First-principles data

PBE0-D3(BJ)//ωB97X-D3(BJ) run on the product complex of the gas-phase reaction HfI4 + Si(OCH3)(OSiH3)3 → Hf(OSi(OSiH3)3)I3 + CH3I, singlet; second reactant: a molecular model of a methoxy group; surface modeled: silica (remark: not checked against measurements) finished: enthalpy change from the free reactants at 298 K = -107.9 kJ/mol
ωB97M-V//ωB97X-D3(BJ) run on the reactant complex of the gas-phase silylation Cu(iPr-amd) + SiH4 → Cu(SiH3) + HiPr-amd, singlet; HiPr-amd: N,N'-diisopropylacetamidine, iPr-amd: N,N'-diisopropylacetamidinate (remark: not checked against measurements) finished: enthalpy change from the free reactants at 298 K = -88.4 kJ/mol
PW6B95-D3(BJ)//ωB97X-D3(BJ) run on precursor complex in the gas-phase ligand metathesis of Al(CH3)2Cl with AlH3 giving AlH(CH3)2 and AlH2Cl, singlet (remark: not checked against measurements) finished: enthalpy change from the free reactants at 298 K = -111.8 kJ/mol
PBE0-D3(BJ)//ωB97X-D3(BJ) run on the product complex of the gas-phase reaction Si(CH3)3(N(CH3)2) + Si(NH2)(OSiH3)3 → Si(CH3)3(NHSi(OSiH3)3) + HN(CH3)2, singlet; second reactant: a molecular model of an amino group on oxide; surface modeled: silicon oxynitride (remark: not checked against measurements) finished: enthalpy change from the free reactants at 298 K = -58.8 kJ/mol
r2SCAN-D4//ωB97X-D3(BJ) run on product complex of the gas-phase protolysis IrCp(CO)2 + N2H4 → Ir(NH2NH)(CO)2 + CpH, singlet (remark: not checked against measurements) finished: enthalpy change from the free reactants at 298 K = 46.8 kJ/mol
r2SCAN-D4//ωB97X-D3(BJ) run on intermediate of the gas-phase silylation Ir(MeCp)(cod) + SiH4 → Ir(SiH3)(cod) + MeCpH, singlet, whose only reacting bonds are the old Ir-C and the new Ir-Si; MeCpH: 1-methylcyclopentadiene, cod: 1,5-cyclooctadiene (remark: not checked against measurements) finished: enthalpy change from the free reactants at 298 K = 20.7 kJ/mol
ωB97M-V//ωB97X-D3(BJ) run on Ga(C2H5)3···OH pre-reaction complex for gas-phase abstraction leading to Ga(C2H4)(C2H5)2 + H2O, doublet (remark: not checked against measurements) finished: enthalpy change from the free reactants at 298 K = -190.5 kJ/mol
r2SCAN-D4//ωB97X-D3(BJ) run on the product complex of the gas-phase protolysis RhCp(CO)2 + HI → RhI(CO)2 + CpH, singlet (remark: not checked against measurements) finished: enthalpy change from the free reactants at 298 K = -46.3 kJ/mol
r2SCAN-D4//ωB97X-D3(BJ) run on the reactant complex of the gas-phase protolysis ZnCl2 + HCOOH → Zn(HCOO)Cl + HCl, singlet (remark: not checked against measurements) finished: enthalpy change from the free reactants at 298 K = -84.4 kJ/mol
r2SCAN-D4//ωB97X-D3(BJ) run on the reactant complex of the gas-phase oxidative addition RhCl(PF3) + H2 → RhH2Cl(PF3), triplet (remark: not checked against measurements) finished: enthalpy change from the free reactants at 298 K = -20.0 kJ/mol
PW6B95-D3(BJ)//ωB97X-D3(BJ) run on reactant complex of the gas-phase reaction Al(CH3CH(CH3)O)(CH3)2 + SiH3OSiOSiH3 → Al(Si(CH3)(OSiH3)2)(CH3CH(CH3)O)(CH3), singlet; second reactant: a molecular model of a twofold Si, which is a silylene; surface modeled: silica (remark: not checked against measurements) finished: enthalpy change from the free reactants at 298 K = -89.8 kJ/mol
PW6B95-D3(BJ)//ωB97X-D3(BJ) run on precursor complex in the gas-phase ligand metathesis of ZrF4 with Zn(C2H5)2 giving Zr(C2H5)F3 and Zn(C2H5)F, singlet (remark: not checked against measurements) finished: enthalpy change from the free reactants at 298 K = -22.3 kJ/mol
r2SCAN-D4//ωB97X-D3(BJ) run on reactant complex of the gas-phase protolysis Rh(acac)(cod) + HCl → Rh(cod)Cl + Hacac, singlet; Hacac: acetylacetone (enol), acac: acetylacetonate, cod: 1,5-cyclooctadiene (remark: not checked against measurements) finished: enthalpy change from the free reactants at 298 K = -32.7 kJ/mol
PBE0-D3(BJ)//ωB97X-D3(BJ) run on Ga(C2H5)3···N2H4 precursor complex on the gas-phase protolysis pathway to Ga(NH2NH)(C2H5)2 + C2H6, singlet (remark: not checked against measurements) finished: enthalpy change from the free reactants at 298 K = -77.5 kJ/mol
r2SCAN-D4//ωB97X-D3(BJ) run on post-reaction complex of the gas-phase protolysis SiH3N(CH3)2 + HCOOH → SiH3OCHO + HN(CH3)2, singlet (remark: not checked against measurements) finished: enthalpy change from the free reactants at 298 K = -76.4 kJ/mol
PW6B95-D3(BJ)//ωB97X-D3(BJ) run on intermediate structure in the gas-phase conversion of RhCl(PF3) and SiH4 into RhH(SiH3)Cl(PF3) by oxidative addition, triplet, with both the old and the new bonds (remark: not checked against measurements) finished: enthalpy change from the free reactants at 298 K = -62.6 kJ/mol